According to r2SCAN+rVV10, the band of the symmetric C-H stretch of CH3 bonded to N (6 modes per cell) at the reacting site after the step O-H* + Mo(NMe2)4 → O-Mo(NMe2)3* + HNMe2 on α-cristobalite SiO2(101) with 4.9 single silanols per nm² (1.6 nm² cell) (remark: such values missed their lab check in r2SCAN+rVV10; the product may have lower forms) has a harmonic wavenumber of the band's lowest mode of 2950 cm-1 and a harmonic wavenumber of the band's highest mode of 2968 cm-1. At the r2SCAN on HSE06 geometries level, the C(Ge)–N(Ge) pair in diamond-cubic germanium [Fd-3m] (at the measured lattice, charge 0, spin 1/2, about C3v symmetry, nucleus: Ge with 4 Ge at 2.45 Å, 7.51 Å from the atom with the most spin, mean of 3 alike) shows a net spin on the atom (in its Voronoi cell) of 0.007 electrons. At the LAK on r2SCAN geometries level, an O atom (bonded to 2 Ga and 1 Zn; 3.30 Å from the defect) at an O vacancy (charge 0; the missing O was bonded to 3 Ga and 1 Zn; nearest metals Ga at 1.6 Å, Ga at 1.8 Å, Ga at 2.1 Å, Zn at 2.7 Å and Ga at 3.5 Å) in amorphous Ga-Zn mixed oxide with a molar Ga-to-Zn ratio of 5:1 (remark: such values missed their lab check; a learned potential made the glass) shows a quadrupole coupling C_Q of ¹⁷O of 4.30 MHz. At the HSE06 on r2SCAN geometries level, a Zn atom (bonded to 4 O; 3.26 Å from the defect) at interstitial H (charge +1; as a hydroxyl; nearest metals Ga at 2.6 Å, In at 2.7 Å, In at 2.8 Å, In at 2.9 Å and Zn at 3.3 Å) in amorphous 5:1:6 indium-gallium-zinc oxide (remark: such values missed their lab check; a learned potential made the glass; the sign means little, as η is near 1) shows a quadrupole coupling C_Q of ⁶⁷Zn of 17.6 MHz.